According to r2SCAN+rVV10, the etch step H2O2(g) → H2O (near the surface, with no covalent bond to it) + O (on a further Si and a further H), with the surface's Si-H parted (the first reaction of H2O2 near the Si-Si back bond of (*Si)Si(OH)3; once the site has reacted with 2 H2O) on H-Si(111) surface with each top Si atom singly terminated (1.15 nm² surface cell) has a TS bond distance of the O–O bond cleaved in the reaction of 1.78 angstrom and a TS imag. freq. (lower limit) of 752 cm-1.

According to DFT (PBEsol), N in an interstitial position in Ga1 In1 O4 Zn1 (P2/m, monoclinic) (cation-ordered structure, lowest-energy configuration along the migration path) (remark: a rival form or path lies close; not checked against measurements) has a lowest principal value of the defect elastic dipole, q = +3, Fermi energy at the valence-band maximum (expansion positive) of 11.4 eV, a middle of the three eigenvalues of the elastic dipole P, charge state q = +3, Fermi level pinned at the VBM, P > 0 for expansion of 23.9 eV and a P_max(q = +3, E_F = E_VBM), largest eigenvalue of the elastic dipole tensor (positive = expansion) of 35.4 eV.

At the r2SCAN meta-GGA level, an O atom (neighbours Ga at 1.88 Å (which has 4 O), Zn at 1.95 Å (3 O), Zn at 2.23 Å (4 O), In at 2.23 Å (6 O); 2.42 Å from the defect) at an O vacancy (charge +1; the missing O was bonded to 2 In and 2 Zn; nearest metals Zn at 1.8 Å, Zn at 1.9 Å, In at 2.2 Å, In at 2.6 Å and Ga at 3.3 Å) in amorphous oxide with a metal composition of In:Ga:Zn = 2:1:2 (remark: not checked against measurements; a learned potential made the glass; it may ionize in a larger cell; this form is never the stable one in HSE06) shows a one-third of the trace of the ¹⁷O hyperfine tensor of -50.3 MHz, a principal value of A(¹⁷O) with the smallest magnitude of -42.4 MHz, a ¹⁷O hyperfine principal value (intermediate in magnitude) of -42.6 MHz and a ¹⁷O HFC tensor principal value of greatest magnitude of -65.9 MHz.

At the PBE0-D3(BJ)//ωB97X-D3(BJ) level, gaseous IrCl3(NH2)⁻ (triplet, anion of: amidotrichloroiridium) (remark: a ground state's spin is unsure) shows an electronic energy difference (singlet minus triplet) of 0.12 eV.

According to PBEsol + Kubo-Greenwood, antisite disorder in Al2 Cu1 (I4/mcm, tetragonal) (direction-averaged, atomic motion neglected, long-range order -0.01, ordered limit 1, random limit 0) (remark: not checked against measurements; the lattice partly rebuilt itself on relaxing; a cell changed shape, which a film might not allow) has an electrical resistivity in the T → 0 limit of 43.2 μΩ cm.

At the RPBE//r2SCAN+rVV10 level, the etch step *AlBr + *Br → AlBr2(g) (the Al is an adatom, and takes Br from the terrace) on RuAl(110) with 1.0 Br per nm² on its terrace (1.00 nm² cell) (remark: not checked against measurements; a higher saddle may lie on the way; its electronic state is in doubt; r2SCAN+rVV10's magnetism here may be an artefact; the open-shell product is less sure) shows a highest overall barrier between any state and a later state, with the desorption step counted of 3.04 eV.

According to PBEsol on r2SCAN geometries, Ru on W's site at the coherent twin boundary on (112) in W (Im-3m, cubic) (remark: not checked against measurements) has a ΔE_seg (site adjacent to the fault plane, nearest position, negative = segregation favored) of -0.457 eV and a segregation energy at the lowest-energy site near the fault (negative = bound) of -0.576 eV.

According to r2SCAN+rVV10, the reaction Si-O + H2O → Si-OH + H-O of one molecule with one Si-O bond in SiO₂ in a low-density amorphous state (for one representative 1.61 Å Si–O bond, attacked Si coordinated by 4 O, leaving O by 2 Si, Si–O–Si angle 146°) (remark: not checked against measurements; the glass is a bond-switching model) has a reactant complex energy with respect to the isolated molecule and the empty glass of -0.40 eV.

According to ωB97M-V/C-PCM//B3LYP-D4 with no outer waters and a literature proton hydration energy, the aqueous half-reaction [MoO2(OH)(H2O)3]⁺ + e⁻ ⇌ [MoO(OH)3(H2O)] + H2O (remark: the same calculation in ωB97M-V/SMD missed its lab check) has a standard potential E° vs. SHE of 0.75 V.

According to r2SCAN+rVV10, a Si dangling bond (backed by two Si and one O) near the interface of SiO2 on Si0.75Ge0.25(001) strained to Si (0.7 Å into the Si0.75Ge0.25 from interface 2, total charge 0, reaction: Si• + H2 → Si-H + H) (remark: one path at one site in one model; the released atom ends up bonded, not free; the same calculation in HSE06 missed its lab check) has an energy of the initial state with respect to the neutral dangling bond plus free H₂ of 0.42 eV, a ΔE_TS vs. DB⁰ + H₂(g) of 0.85 eV, an E_FS − E(DB⁰) − E(H₂, gas) of 0.38 eV and a reaction energy from isolated reactants to isolated products of 1.27 eV.

At the rev-vdW-DF2 level, the decomposition step of surface-bound cyclic C(CHCH₂)CH(O)CHCHCHCH to cyclic C(CHCH)CH(O)CHCHCHCH plus adsorbed H on Ru(10-15) shows a breaking C-H bond distance at the TS of 1.69 angstrom, a magnitude of the imaginary vibrational wavenumber at the saddle point, slab kept rigid of 788 cm-1, a net adsorbate charge at the transition state from Bader analysis of -1.21 e and a ΔE_ZPE‡ for the forward reaction of -0.22 eV.

At the LAK level, Rh3Te8 (R-3) (r2SCAN structure) (remark: without dispersion, so weakly bound layers or chains may lie too far apart) shows a ρλ along the a axis at constant λ of 30.0 ×10⁻¹⁶ Ω m², a product of bulk resistivity and electron mean free path for current along c, with constant mean free path of 101 ×10⁻¹⁶ Ω m² and a resistivity times electron mean free path (same λ for all states, from the directional mean of the conductivity) of 39.2 ×10⁻¹⁶ Ω m².

At the r2SCAN+rVV10 level, a free-standing (111) film of 5 cation layers cut from polar orthorhombic (Pca21) HfO2 (polar axis c, at +3% biaxial strain, with 1 × (OH⁻ added on the positive face and H⁺ added on the negative face) per 48 Å² cell) (remark: not checked against measurements) shows a σ_11 for bulk material strained to match the film (axis 1 along the 7.32 Å in-plane cell edge, tension positive) of 9.93 GPa, a bulk stress σ_yy at the same strain (y in-plane and perpendicular to the 7.32 Å cell edge, tension positive) of 9.89 GPa, a bulk shear stress magnitude τ at the same strain (in-plane, along the 7.32 Å cell edge) of 1.19 GPa, a diagonal component of the surface stress tensor along the 7.32 Å cell edge (tension positive) of 3.46 N/m, a surface stress τ transverse to the 7.32 Å unit-cell edge (τ > 0 tensile) of 1.90 N/m and an absolute in-plane shear surface stress parallel to the 7.32 Å cell edge of 0.49 N/m.

According to r2SCAN+rVV10, adsorbed F atom on the bare (100) surface of copper (surface concentration 0.99E14 cm-2) has an adsorbate net charge from Bader analysis of -0.72 e, a change in surface work function due to the adsorbate of 0.26 eV and an absolute net spin population of the adsorbate from Hirshfeld analysis of 0.00 μB.

At the scalar-relativistic r2SCAN level, a pair of neutral Cl and Re atoms in vacuum (energetically most favorable electronic state identified) shows an energy of the highest occupied orbital at an internuclear distance of 1.3 Å of -3.94 eV, an energy of the highest occupied orbital at an internuclear distance of 1.4 Å of -4.16 eV, an energy of the highest occupied orbital at an internuclear distance of 1.5 Å of -4.67 eV, an energy of the highest occupied orbital at an internuclear distance of 1.6 Å of -4.82 eV, an energy of the highest occupied orbital at an internuclear distance of 1.8 Å of -4.79 eV and an energy of the highest occupied orbital at an internuclear distance of 2 Å of -4.77 eV.

At the rev-vdW-DF2 level, the reaction cyclo[CH2CH2CH2CH2CH2CH2]* → cyclo[CH2CH2CH2CH2CH2CH]* + H* on Si-terminated Mo5Si3(110) (remark: this method missed its lab check; no saddle was found on the path) shows a ΔE_max of the proposed path vs. adsorbed reactant of 1.00 eV and an energy of the highest point on the proposed path relative to the gas-phase reactant of 0.51 eV.